Simulation summary

Q: What does rev-vdW-DF2//r2SCAN+rVV10 give for Mo(CO)6 adsorbed on the clean β-Si3N4(0001) surface (coverage 0.67 per nm², intact) (remark: not checked against measurements; the surface is metastable, as it has a lower form; at best metastable, as a reacted form is lower in r2SCAN+rVV10)?
A: The adsorption energy, negative when adsorption is favourable is -4.67 eV.

Task: estimate the ωB97M-V//r2SCAN+rVV10 result for CoCp(CO)2 adsorbed on bare GaN(10-10) (coverage 1.01 per nm², intact) (remark: not checked against measurements).
Answer: adsorption energy, negative when adsorption is favourable -2.69 eV

Q: What does HSE06-D3//r2SCAN+rVV10 give for Hf(NMe2)4 adsorbed on fluorinated anatase TiO2(001), with 4.7 terminal F per nm² (coverage 0.78 per nm², intact) (remark: not checked against measurements; the real surface's reconstruction is left out; at best metastable, as a reacted form is lower in r2SCAN+rVV10)?
A: The adsorption energy, negative when adsorption is favourable is -3.05 eV.

Task: estimate the rev-vdW-DF2 result for BCl3 on unpassivated ZrN(100) (coverage 0.73 per nm², intact) (remark: the same calculation in r2SCAN+rVV10 missed its lab check).
Answer: adsorption energy, negative when adsorption is favourable -2.74 eV

Q: What does r2SCAN+rVV10 give for C2H4 on unpassivated Cu2O(111) (coverage 0.81 per nm², intact)?
A: The adsorption energy, negative when adsorption is favourable is -1.45 eV.

Task: estimate the RPBE//rev-vdW-DF2 result for AlH(CH3)2 adsorbed on the PF3-precovered (2.9 nm⁻²), Al/Ir-terminated IrAl(110) surface (1.02 nm² cell) (remark: the same calculation in rev-vdW-DF2 missed its lab check on clean surfaces; a bond is so stretched that an adsorbate may be little more than its pieces).
Answer: surface binding energy of the adsorbate, Eb (negative if bound) -1.56 eV

Task: estimate the RPBE//rev-vdW-DF2 result for CH3 adsorbed on Si-terminated IrSi(011) (axes b < a < c) precovered with 8.9 CH3 per nm² (1.57 nm² cell) (remark: the same calculation in rev-vdW-DF2 missed its lab check on clean surfaces; the layer has a lower arrangement that the search missed).
Answer: surface binding energy of the adsorbate, Eb (negative if bound) -0.49 eV and coverage-induced change in adsorption energy from the clean surface (positive if weaker) 1.81 eV

Q: What does RPBE-D3//r2SCAN+rVV10 give for MoCl5 on the 2×1 Ge(100) surface, each dimer half OH- and half H-terminated, with the OH ends all on one side of the row (coverage 0.78 per nm², intact) (remark: not checked against measurements; a bond of the surface opens)?
A: The adsorption energy, negative when adsorption is favourable is -1.68 eV.

Q: What does HSE06-D3//r2SCAN+rVV10 give for GeH4 on α-cristobalite SiO2 (101) with 4.9 F per square nanometre (coverage 0.61 per nm², intact) (remark: not checked against measurements)?
A: The adsorption energy, negative when adsorption is favourable is -0.25 eV.

Task: estimate the RPBE-D3//r2SCAN+rVV10 result for SiH2(NHtBu)2 adsorbed on hydroxylated rutile SnO2(110), with 4.7 terminal OH and 4.7 bridging OH per nm² (coverage 0.58 per nm², intact) (remark: not checked against measurements; depends on the slab's thickness; at best metastable, as a reacted form is lower in r2SCAN+rVV10).
Answer: adsorption energy, negative when adsorption is favourable -0.82 eV

Task: estimate the r2SCAN+rVV10//rev-vdW-DF2 result for C6H6-precovered Mo(321) (1.8 C6H6 per nm²) with adsorbed H2 (1.67 nm² cell) (remark: the same calculation in rev-vdW-DF2 missed its lab check on clean surfaces; it may split as it lands).
Answer: surface binding energy of the adsorbate, Eb (negative if bound) -0.41 eV

Q: What does rev-vdW-DF2 give for adsorbed SiHCl3 on a CoSi(100) surface terminated by cobalt and silicon and already carrying 2.6 acetylacetonate ligands per square nanometer (1.56 nm² cell, acac: acetylacetonate) (remark: this method missed its lab check on clean surfaces)?
A: The surface binding energy of the adsorbate, Eb (negative if bound) is -0.53 eV.

Q: What does rev-vdW-DF2 give for Ru(chd)(CO)3 adsorbed on Al-terminated RuAl(100) precovered with 1.2 chd per nm² (1.61 nm² cell, chd: 1,3-cyclohexadiene) (remark: this method missed its lab check on clean surfaces)?
A: The surface binding energy of the adsorbate, Eb (negative if bound) is -1.38 eV and the coverage-induced change in adsorption energy from the clean surface (positive if weaker) is -0.14 eV.

Task: estimate the HSE06-D3//r2SCAN+rVV10 result for WOCl4/m-ZrO2(-111) (clean surface) (coverage 0.75 per nm², intact) (remark: not checked against measurements; partly dissociated, with a bond stretched by over 18%).
Answer: adsorption energy, negative when adsorption is favourable -3.43 eV

Task: estimate the RPBE//rev-vdW-DF2 result for RhCl3(ads) on Cl-precovered Rh(111) with an Cl areal density of 6.0 × 10^14 cm⁻² (1.01 nm² cell) (remark: the same calculation in rev-vdW-DF2 missed its lab check on clean surfaces; an adsorbed state may be short-lived).
Answer: surface binding energy of the adsorbate, Eb (negative if bound) -0.83 eV

Task: estimate the rev-vdW-DF2 result for Rh(CH2CHCH2)(CO)2 adsorbed on Al/Rh-terminated RhAl(110) precovered with 4.0 C2H5 per nm² (1.01 nm² cell) (remark: this method missed its lab check on clean surfaces; the layer rearranges into a higher form than its reference, and a lower one may exist).
Answer: surface binding energy of the adsorbate, Eb (negative if bound) -2.27 eV and coverage-induced change in adsorption energy from the clean surface (positive if weaker) 0.69 eV

Task: estimate the r2SCAN+rVV10//rev-vdW-DF2 result for NO adsorbed on Si-terminated NiSi2(111) with 15.6 × 10¹⁴ atoms/cm² of predeposited Si (1.15 nm² cell) (remark: the same calculation in rev-vdW-DF2 missed its lab check on clean surfaces; the surface itself rearranges).
Answer: surface binding energy of the adsorbate, Eb (negative if bound) -1.56 eV and coverage-induced change in adsorption energy from the clean surface (positive if weaker) -0.14 eV

Q: What does optB88-vdW//rev-vdW-DF2 give for SiH3N(CH3)2 adsorbed on F-precovered (16.3 nm⁻²) Si-terminated NbSi2(10-12) (1.53 nm² cell) (remark: the same calculation in rev-vdW-DF2 missed its lab check on clean surfaces; the surface itself rearranges; it may split as it lands; the layer has a lower arrangement that the search missed; may include a further rebuilding of the surface)?
A: The surface binding energy of the adsorbate, Eb (negative if bound) is -0.69 eV.

Q: What does rev-vdW-DF2 give for Al(CH3)3(ads) on Al3Ti(110) (Al-term., 8.6 CH3/nm² preadsorbed) (1.4 nm² cell) (remark: this method missed its lab check on clean surfaces; the surface itself rearranges; the layer rearranges into a lower form than its reference; an adsorbed state may be short-lived; it may split as it lands; the layer has a lower arrangement that the search missed; the layer is metastable)?
A: The surface binding energy of the adsorbate, Eb (negative if bound) is -0.46 eV.

Task: estimate the RPBE-D3//r2SCAN+rVV10 result for O3 on fluorinated α-Al2O3(0001), terminal F density 5.1 nm⁻², bridging F density 5.1 nm⁻² (coverage 0.73 per nm², intact) (remark: not checked against measurements).
Answer: adsorption energy, negative when adsorption is favourable -0.34 eV

Q: What does rev-vdW-DF2 give for RuCp2 adsorbed on Cu(100), with half a layer of Cl in fourfold hollows (c(2×2)) (coverage 0.99 per nm², intact) (remark: not checked against measurements)?
A: The adsorption energy, negative when adsorption is favourable is -0.53 eV.

Task: estimate the HSE06-D3//r2SCAN+rVV10 result for Hf(NMe2)4 adsorbed on 4H-SiC(000-1), with one H on each top C atom (coverage 1.02 per nm², intact) (remark: not checked against measurements).
Answer: adsorption energy, negative when adsorption is favourable -0.95 eV

Task: estimate the ωB97M-V//r2SCAN+rVV10 result for MeOH adsorbed on Si(111), with one F on each top Si atom (coverage 0.87 per nm², intact) (remark: not checked against measurements; an idealized termination).
Answer: adsorption energy, negative when adsorption is favourable -0.42 eV

Q: What does RPBE//rev-vdW-DF2 give for CH3 on the Al-terminated (110) surface of γ-TiAl bearing 17.5 F atoms per nm² (1.37 nm² cell) (remark: the same calculation in rev-vdW-DF2 missed its lab check on clean surfaces; the surface itself rearranges; the layer rearranges into a lower form than its reference; the layer has a lower arrangement that the search missed; the search may have missed a lower arrangement of the layer; may include a further rebuilding of the surface)?
A: The surface binding energy of the adsorbate, Eb (negative if bound) is -2.15 eV and the coverage-induced change in adsorption energy from the clean surface (positive if weaker) is -0.58 eV.

Q: What does rev-vdW-DF2//r2SCAN+rVV10 give for Si2Cl6 adsorbed on hydroxylated wurtzite ZnO(0001) with 5.6 bridging OH per nm² (coverage 0.92 per nm², intact) (remark: not checked against measurements; the slab has an unscreened polarization field; at best metastable, as a reacted form is lower in r2SCAN+rVV10; a bond of the surface opens)?
A: The adsorption energy, negative when adsorption is favourable is -1.90 eV.

Task: estimate the r2SCAN+rVV10//rev-vdW-DF2 result for SiH3CH3 adsorbed on I-precovered (5.9 nm⁻²) Si-terminated Mo3Si(110) (1.35 nm² cell) (remark: the same calculation in rev-vdW-DF2 missed its lab check on clean surfaces).
Answer: surface binding energy of the adsorbate, Eb (negative if bound) -0.24 eV

Q: What does optB88-vdW//rev-vdW-DF2 give for ScI3_ad on the Al3Sc(111) facet terminated by both Al and Sc and already bearing H adatoms at an areal density of 10.3 nm⁻² (1.16 nm² cell) (remark: the same calculation in rev-vdW-DF2 missed its lab check on clean surfaces)?
A: The surface binding energy of the adsorbate, Eb (negative if bound) is -2.97 eV and the coverage-induced change in adsorption energy from the clean surface (positive if weaker) is 0.68 eV.

Q: What does rev-vdW-DF2 give for SiHCl3 at Si-terminated WSi2(112) (tetragonal polymorph) precovered by 9.6 CO per nm² (1.24 nm² cell) (remark: this method missed its lab check on clean surfaces; the surface itself rearranges; the layer rearranges into a lower form than its reference; the layer has a lower arrangement that the search missed; the search may have missed a lower arrangement of the layer; may include a further rebuilding of the surface; the layer is metastable)?
A: The surface binding energy of the adsorbate, Eb (negative if bound) is -0.42 eV and the coverage-induced change in adsorption energy from the clean surface (positive if weaker) is -0.02 eV.

Task: estimate the r2SCAN+rVV10//rev-vdW-DF2 result for Hacac adsorbed on Ir(100) (Hacac: acetylacetone (enol)) (remark: the same calculation in rev-vdW-DF2 missed its lab check).
Answer: surface binding energy of the adsorbate, Eb (negative if bound) -2.75 eV and E_form (ref. CH4(g), H2O(g), H2(g)) 3.28 eV

Task: estimate the RPBE//rev-vdW-DF2 result for CH3CH2CH3 adsorbed on Co/Si-terminated CoSi2(110) (remark: the same calculation in rev-vdW-DF2 missed its lab check).
Answer: surface binding energy of the adsorbate, Eb (negative if bound) 0.15 eV and E_f (vs. CH4(g), H2(g)) 1.75 eV

Q: What does RPBE//rev-vdW-DF2 give for AlH(CH3)2 adsorbed on Al/Co-terminated CoAl(110) precovered with 3.3 CH2CHCH2 per nm² (0.91 nm² cell) (remark: the same calculation in rev-vdW-DF2 missed its lab check on clean surfaces)?
A: The surface binding energy of the adsorbate, Eb (negative if bound) is -1.16 eV.

Q: What does r2SCAN+rVV10//rev-vdW-DF2 give for Ru/Si-terminated CsCl-type RuSi(110) precovered with 12.3 F per nm², with Si2H6 adsorbed (0.97 nm² cell) (remark: the same calculation in rev-vdW-DF2 missed its lab check on clean surfaces; the surface itself rearranges; the layer rearranges into a lower form than its reference; an adsorbed state may be short-lived; it may split as it lands; the layer has a lower arrangement that the search missed; may include a further rebuilding of the surface)?
A: The surface binding energy of the adsorbate, Eb (negative if bound) is -0.46 eV.